Task: estimate the rSCAN result for a sheet of ordered Sn0.5Ge0.5Se [No. 26] (1 ML) (remark: doubtful).
Answer: electron affinity 3.74 eV

Task: estimate the WC result for Al3Rh2Ir [No. 12] (remark: doubtful).
Answer: density of states within about 0.4 eV of the Fermi level 0.284 states/eV per atom

Q: What does PBE give for Ti2PBr [No. 187] (biaxially strained by +2% in the ordered crystal's own (0001) plane)?
A: The density of states within about 0.4 eV of the Fermi level is 0.903 states/eV per atom.

Q: What does PBE give for the point defect Bi_Zr in Zr3Mg2O8 [No. 186] (sublattice concentration 1/6)?
A: The lattice constant a is 6.471 Å, the lattice constant c is 9.449 Å, the mean distance from the doped site to its 6 nearest neighbours is 2.250 Å and the change in volume per atom is 1.951 %.

Task: estimate the rev-vdW-DF2 result for the neutral point defect Va_I in CdI2-type iron(II) iodide (cell size N_atoms = 24).
Answer: density of states within about 0.4 eV of the Fermi level 0.781 states/eV per atom, spin polarisation near the Fermi level -31.47 %, net spin moment of the cell 0.818 μB and largest spin moment on one atom 3.347 μB

Q: What does r2SCAN give for a neutral B vacancy (site 1 of 4) in CoNi2B3 [Amm2] (36-atom cell)?
A: The density of states within about 0.4 eV of the Fermi level is 0.418 states/eV per atom.

Task: estimate the LAK result for the point defect As_Se (site 2 of 2) in Pt4TeS3Se4 [No. 156] (sublattice concentration 1/12) (remark: doubtful: it includes the strain energy of another functional's geometry).
Answer: substitution energy 0.67 eV

Task: estimate the PBE result for the (001) surface of IrPd2NiGe2 [P-4m2] (19.3 Å film).
Answer: mean distance to the nearest neighbour 2.483 Å, distance between the film's outermost nuclei 17.15 Å and shortest distance between two atoms 2.446 Å

Task: estimate the PBE result for the point defect Pb_Sr in tausonite (strontium titanate) (sublattice concentration 1/7).
Answer: lattice constant a 3.945 Å, mean distance from the doped site to its 12 nearest neighbours 2.811 Å and change in volume per atom 0.307 %

Task: estimate the PBEsol result for the neutral point defect Va_C in Ga13C2 [No. 166] (cell size N_atoms = 30).
Answer: density of states within about 0.4 eV of the Fermi level 0.283 states/eV per atom

Task: estimate the r2SCAN result for the neutral point defect Va_As (site 2 of 6) in ordered In0.5Ga0.5As [No. 1] (pure-element reservoirs, 24-atom supercell).
Answer: formation energy 2.89 eV

Task: estimate the PBEsol result for ordered Ga0.75Al0.25As (010) [No. 8] (film thickness 10.2 Å).
Answer: calculated band gap 1.22 eV
Measurements on Ga0.75Al0.25As (alloy, F-43m) find a band gap of 1.81 eV (film, 300 K, direct, reflectivity).

Task: estimate the HSE06@PBE result for Ruddlesden-Popper Ba2SnO4 [I4/mmm].
Answer: calculated band gap 4.75 eV

Q: What does PBEsol give for the neutral point defect Si_i in ordered Si0.5Sn0.5 [No. 156] (24-atom cell, Si-rich growth conditions)?
A: The formation energy is 2.76 eV.

Task: estimate the PBE result for MgK2H2F2 (001) [No. 139] (film thickness 6.6 Å).
Answer: electron affinity 0.82 eV

Q: What does HSEsol give for the point defect Er_Sc (site 2 of 2) in AlInSc2O6 [No. 146] (sublattice concentration 1/8) (remark: doubtful)?
A: The calculated widest gap near the Fermi level is 5.335 eV.

Q: What does PBE give for magnesium silicon nitride (11-20) [No. 160] (film thickness 9.3 Å)?
A: The mean distance to the nearest neighbour is 1.776 Å, the distance between the film's outermost nuclei is 8.390 Å and the shortest distance between two atoms is 1.635 Å.

Task: estimate the PBEsol result for epsilon-SnCu3 (100) [No. 59] (film thickness 4.3 Å).
Answer: surface energy 1.09 J/m2

Task: estimate the HSE06@PBE result for a sheet of SnSSe.
Answer: calculated band gap 1.62 eV

Q: What does LDA give for the (010) surface of CuAl3 [C2/m] (7.0 Å film)?
A: The density of states within about 0.2 eV of the Fermi level is 0.412 states/eV per atom.

Task: estimate the optB88-vdW result for ordered Hf0.5Ti0.5O2 [No. 31] (remark: doubtful).
Answer: electron effective mass 1.64 m_e

Q: What does PBE give for a neutral Mg vacancy in MgCuO3 [R-3] (40-atom cell, from the pure elements)?
A: The formation energy is 7.26 eV.

Task: estimate the HSE06@PBE result for Bi2Sb2STeSe4 [No. 6].
Answer: calculated band gap 0.52 eV

Q: What does SevenNet-l3i5 (machine-learned potential) give for In2Pd5AgAu2 [No. 6]?
A: The shear modulus (Hill average) is 30.29 GPa, the Young's modulus (Hill average) is 83.29 GPa, the highest zone-centre vibration of the computed cell is 190.0 cm⁻¹, the energy of mixing from AuAg3In and AuPd3In in the R3m structure is -43.95 meV/atom, the Poisson's ratio (Hill average) is 0.375 and the longitudinal speed of sound in a polycrystal is 3.559 km/s.